First-principles data

We ran PET-OMAD-S (machine-learned potential) on SrLaCu2Sn12 (space group I4/mmm) and found that its mean atomic volume is 26.9 Å³/atom.
When Fe8Co4PbGe3 (space group P-43m) is calculated with SevenNet-l3i5 (machine-learned potential), the mean atomic volume is 12.4 Å³/atom.